compound & space group & system & theory & remark & result \\
\hline
reaction HfF$_4$* + SiH$_3$* → HfF$_3$* + SiH$_3$F* on Si-terminated HfSi(210) (axes b < c < a) & - & - & RPBE//rev-vdW-DF2 & this method puts whole depositions too far uphill & ΔE$_{rxn}$ (species adsorbed separately) 0.43 eV \\
single Al adatom on bare rutile TiO2(110) & - & - & rev-vdW-DF2 & the same calculation in r2SCAN+rVV10 missed its lab check on barriers; the adatom is metastable, as it's lower once it enters or rearranges the surface; depends on the slab's thickness & lowest-barrier direction's hop activation energy 0.440 eV; second-lowest directional hopping barrier for surface diffusion 1.802 eV \\
α-cristobalite SiO$_2$(101) at a surface chlorine coverage of 4.9 nm⁻² & - & surface Cl atom (bonded to Al of the adsorbate; 1.4 Å above the adsorbate-free surface's top heavy atom) beside reacted AlMe3 (split into C2H6AlCl (with Cl from the slab, with no bond to the surface) and CH3 (on Si)), adsorption density 0.61 nm⁻² & HSE06 ΔSCF on r2SCAN+rVV10 geometries & its lab check passed, but had no case like this; other products may be lower & binding energy E$_b$ of the chlorine 2p3/2 level with respect to the vacuum level of the surface without adsorbates (calibrated to one measured line) 204.36 eV \\
3R-MoS2 & R3m & interstitial Pd & r2SCAN+rVV10 with HSE06 band edges & not converged with the cell's size; a lower state may be missing; less sure for a partly filled d or f shell; a charge may not be stable & (+/0) defect level above the top of the valence band 0.02 eV; (+/0) defect level below the bottom of the conduction band 1.40 eV \\
polar orthorhombic (Pca21) HfO2 with Ce on 12.5% of the cation sites & - & (001) film at -2% biaxial strain, one quasi-random Hf28Ce4O64 cell & DFT (PBEsol) & not checked against measurements & unit-cell edge length a 5.160 Å; b 4.970 Å; lattice constant c 5.177 Å \\
gas-phase proton-transfer reaction MoOCl$_4$ + PH$_3$ → MoO(PH$_2$)Cl$_3$ + HCl & - & - & transition-state theory with Eckart tunneling on PW6B95-D3(BJ)//ωB97X-D3(BJ) & the same calculation in ωB97M-V missed its lab check on rates & log₁₀ of the second-order rate constant (cm³ molecule⁻¹ s⁻¹) in the infinite-pressure limit at 100 °C -21.6; log₁₀ of the second-order rate constant (cm³ molecule⁻¹ s⁻¹) in the infinite-pressure limit at 200 °C -19.9; log₁₀ of the second-order rate constant (cm³ molecule⁻¹ s⁻¹) in the infinite-pressure limit at 300 °C -18.8; log₁₀ of the second-order rate constant (cm³ molecule⁻¹ s⁻¹) in the infinite-pressure limit at 400 °C -17.9 \\
titanium nitride TiN & Fm-3m & vacancy-assisted potassium migration, substitutional on the Ti site, paired with a Ti vacancy, chemical potentials limited by the elemental phases or spontaneous vacancy formation, competing compounds neglected & optB86b-vdW on r2SCAN geometries & the same calculation in r2SCAN missed its lab check; diffusion in real samples may be far faster & activation energy for diffusion including vacancy formation in the titanium-rich limit 6.12 eV; activation energy for diffusion including vacancy formation in the nitrogen-rich limit 3.60 eV \\
amorphous 3:2:1 indium-gallium-zinc oxide & - & 11 O atoms (those within 4 Å of the defect) at interstitial H (charge -1; as H on metal; nearest metals Zn at 1.8 Å, In at 1.8 Å, In at 2.7 Å, Zn at 3.3 Å and Zn at 3.3 Å) & DFT (r2SCAN) & not checked against measurements; a learned potential made the glass; usually not the lowest form at this charge; without the cell's charged background, about 0.2 eV higher per unit of positive charge & average initial-state O 1s core-level binding energy shift relative to the same atoms in the defect-free structure -0.12 eV \\
dissociation step *RhCl(PF₃)₂ → *RhCl(PF₃) + *PF₃ on O/Rh(211) with 7.9 O atoms per nm² already on the surface & - & slab cell with a surface area of 1.78 nm² & rev-vdW-DF2 & this method missed its lab check on clean surfaces' barriers; the barrier may be far too high, as the path may not begin at the reactant's lowest pose; the layer rearranges into a higher form than its reference, and a lower one may exist & transition-state energy relative to the gas-phase reactant -2.25 eV \\
entrance-channel complex of the gas-phase Ru(OH)Cl(CO)$_3$ + H$_2$O → Ru(OH)$_2$(CO)$_3$ + HCl protolysis & - & total electron spin 0 & r2SCAN-D4//ωB97X-D3(BJ) & not checked against measurements & relative enthalpy ΔH at 298 K (isolated reactants taken as zero) -93.3 kJ mol⁻¹ \\
aqueous cleavage of the Si-Si bond of Si(OH)-Si at a corner of a ten-atom cage cut from silicon and capped with H, as on a (111) face (a cluster model of silicon) by water (helped by H3PO4) & - & 3 added explicit waters, c(etchant) = 1 mol/L, associative path instead of the lowest path located & LC-ωPBE-D3(BJ)/SMD//B3LYP-D4 & this method missed its lab check; the vibrations don't confirm a saddle & Gibbs free energy of activation ΔG‡ at 25 °C for the greatest climb from the reactants or any previously reached minimum 128.8 kJ mol⁻¹ \\
the transition state for diffusion of F into the Pd(111) surface & - & the most weakly bound atom of an adsorbed layer of 5.0 F atoms/nm² (3 per cell), with the others left on the surface, between its most stable site on the surface and that 2.15 to 4.3 Å deep & rev-vdW-DF2 & the saddle leads to a state with a displaced host atom & perpendicular height of fluorine measured from the outermost atoms of the clean surface -2.06 Å; F–Pd nearest-neighbour distance 2.28 Å; distance from F to its nearest F neighbor in the adlayer 4.31 Å; atoms-in-molecules (AIM) charge of fluorine -0.64 e \\
a Si vacancy near the interface of HfO2/SiO2 on Si0.75Ge0.25(001) strained to Si & - & 1.7 Å into the Si0.75Ge0.25 from interface 1, the upper (001) face of Si0.75Ge0.25 against SiO2, at a site bonded to 1 Ge + 3 Si & HISS & one site in one model; shallow levels aren't counted; a nearby site is lower; a lower state of another sort isn't counted; includes a wider rearrangement of the stack & favored charge state under n-type-limit conditions, E$_F$ = E$_C$ of Si$_{0.75}$Ge$_{0.25}$ -1 e \\
Si(110):H (one H per top Si atom) plus 1.6 nm⁻² of extra H & - & recoil ejection of H from the surface, outermost H coordinated to 1 Si of the surface, kicked straight out along the normal, lateral cell area 1.25 nm², 0 K & DFT (r2SCAN) & Bader's method divides the host's own bonds unreliably & mean Bader charge on the bonded Si neighbors before the kick 1.33 e \\
polar orthorhombic ZrO$_2$ (space group Pca2_1) with 3.12% of the cations replaced by Sr and 6.25% by Nb & - & fully relaxed Zr$_{29}$Nb$_2$SrO$_{64}$ supercell, one special quasi-random structure & r2SCAN+rVV10 & - & cell volume normalized per cation site 34.04 Å^3; avg. polar displacement of anions vs. ideal fluorite lattice sites 0.290 Å \\
(010)-oriented freestanding β-Ga$_2$O$_3$ (C2/m) film 9 cation layers thick & - & indices in the a, b, c = 12.2, 3.0, 5.8 Å setting, adsorbate-free & one-shot HSE06 on r2SCAN+rVV10 orbitals and geometries & not checked against measurements; the k-mesh can miss a band edge & mean electron affinity of the two faces 5.04 eV \\